Relaxed structures from a DFT study of C on Si's site next to Ti on Si's site in SiC (P63mc); 4H polytype, on the quasi-cubic site of Si and the quasi-cubic site of Si

They can include metastable forms, forms that only their symmetry keeps from distorting, and reference structures, such as a clean host or a free molecule. Many lattices were held, and may come from another functional. Learned potentials proposed many of the starting structures, and made any amorphous part.

A supercell with the defect (81 C, 78 Si and 1 Ti atoms, charge -1, net moment 1 μB), relaxed in HSE06:
160
Lattice="-6.1558 10.6622 0 7.6948 -2.6655 -10.0772 -12.3116 -5.3311 0" pbc="T T T"
Si -6.134 -5.365 -10.073
Si -4.614 -2.667 -10.076
Si 4.64 -2.676 -10.067
Si 0.015 5.381 -10.073
C -10.795 2.67 -8.407
C -6.163 -5.326 -8.187
C -3.084 -5.325 -8.188
C -7.697 -2.661 -8.188
C -4.615 -2.66 -8.185
C -1.541 -2.671 -8.192
C 1.54 -2.66 -8.184
C 4.605 -2.665 -8.181
C -9.235 0.004 -8.196
C -6.153 0.004 -8.192
C -3.075 0.001 -8.191
C 0 -0.002 -8.186
C 3.076 0.004 -8.186
C -4.608 2.664 -8.186
C -1.532 2.667 -8.187
C 1.539 2.664 -8.187
C -6.152 5.336 -8.189
C -3.079 5.33 -8.185
C -0.003 5.33 -8.188
C -7.691 2.687 -8.115
Si -4.62 -6.24 -7.614
Si -3.082 -3.557 -7.559
Si -0.001 -3.556 -7.561
Si -6.156 -3.55 -7.563
Si -7.695 -0.877 -7.568
Si -4.619 -0.883 -7.558
Si -1.542 -0.894 -7.563
Si 1.541 -0.886 -7.552
Si 4.611 -0.885 -7.555
Si -9.244 1.802 -7.626
Si -6.169 1.788 -7.568
Si -3.076 1.778 -7.558
Si 0.001 1.777 -7.556
Si 3.077 1.778 -7.553
Si -7.698 4.442 -7.556
Si -4.62 4.439 -7.56
Si -1.54 4.443 -7.556
Si 1.541 4.445 -7.564
Si -3.083 7.106 -7.554
Si 0.013 7.12 -7.611
C -7.705 -6.215 -5.655
C -9.236 -3.556 -5.653
C -6.156 -3.553 -5.667
C -3.08 -3.552 -5.659
C -10.775 -0.897 -5.666
C -7.695 -0.883 -5.671
C -4.615 -0.886 -5.658
C -1.544 -0.892 -5.668
C 1.539 -0.885 -5.655
C -12.3 1.782 -5.7
C -9.258 1.78 -5.697
C -6.15 1.775 -5.661
C -3.075 1.776 -5.658
C -0.003 1.776 -5.662
C -10.773 4.425 -5.699
C -4.619 4.442 -5.66
C -1.541 4.44 -5.656
C -7.695 4.459 -5.655
C -6.16 7.111 -5.664
C -3.084 7.108 -5.657
Si -6.15 -5.337 -5.056
Si -9.238 0.005 -5.054
Si -10.773 2.663 -5.051
Si -7.702 2.667 -5.069
Si 0.004 5.335 -5.052
Si -1.531 7.994 -5.056
Si -9.241 -5.326 -5.002
Si -7.694 -2.658 -5.045
Si -4.618 -2.664 -5.038
Si -1.538 -2.663 -5.032
Si -6.154 0.005 -5.04
Si -3.074 0.002 -5.031
Si -0.007 -0.001 -5.048
Si -4.618 2.665 -5.039
Si -1.538 2.66 -5.026
Si 1.536 2.66 -5.028
Si -9.236 5.329 -5.05
Si -6.158 5.334 -5.037
Si -3.081 5.331 -5.034
Si -4.628 8 -5.033
C -7.694 -2.658 -3.164
C -12.309 -0.001 -3.159
C -9.234 -0.009 -3.156
C -0.017 -0.004 -3.18
C -13.837 2.654 -3.175
C -10.769 2.663 -3.158
C -7.698 2.659 -3.164
C -12.299 5.323 -3.171
C -9.232 5.331 -3.155
C -9.246 -5.333 -3.085
C -10.782 -2.68 -3.137
C -4.618 -2.667 -3.147
C -6.152 0.001 -3.149
C -3.072 0.001 -3.134
C -4.615 2.666 -3.149
C -1.539 2.653 -3.128
C -6.156 5.329 -3.149
C -3.08 5.331 -3.142
C -7.691 8.004 -3.134
C -4.64 7.998 -3.147
Si -10.844 -4.455 -2.459
Si -7.664 -4.427 -2.515
Si -12.311 -1.776 -2.511
Si -9.239 -1.797 -2.522
Si -6.156 -1.774 -2.516
Si -3.081 -1.778 -2.511
Si -13.844 0.887 -2.52
Si -10.769 0.885 -2.526
Si -7.695 0.883 -2.526
Si -4.612 0.89 -2.517
Si -1.515 0.866 -2.482
Si -15.387 3.511 -2.523
Si -6.159 3.55 -2.526
Si -12.308 3.552 -2.528
Si -9.229 3.553 -2.528
Si -3.077 3.55 -2.514
Si -10.768 6.216 -2.518
Si -7.69 6.225 -2.521
Si -4.624 6.224 -2.514
Si -6.16 8.927 -2.488
C -15.376 3.396 -0.692
C -13.681 6.296 -0.679
C -11.133 -4.499 -0.585
C -12.325 -1.758 -0.617
C -9.256 -1.831 -0.626
C -6.14 -1.749 -0.619
C -13.833 0.87 -0.624
C -10.763 0.883 -0.627
C -7.694 0.874 -0.625
C -4.59 0.898 -0.621
C -12.3 3.548 -0.63
C -6.158 3.546 -0.626
C -3.068 3.538 -0.62
C -9.22 3.561 -0.627
C -10.73 6.217 -0.622
C -4.641 6.227 -0.621
C -7.665 6.252 -0.624
C -9.241 8.885 -0.616
C -6.173 9.093 -0.557
C -1.422 0.786 -0.548
Ti -15.438 5.369 -0.133
Si -10.838 -2.723 -0.001
Si -7.671 -2.668 -0.011
Si -15.386 0.005 -0.005
Si -9.241 -0.032 -0.006
Si -6.138 0.009 0
C -0.068 0.017 -0.009
Si -16.941 2.707 -0.007
Si -13.849 2.65 -0.01
Si -10.766 2.665 -0.008
Si -7.695 2.655 -0.003
Si -4.613 2.667 -0.001
Si -12.277 5.334 -0.007
Si -9.206 5.345 -0.003
Si -6.155 5.328 -0.002
Si -10.771 7.994 -0.001
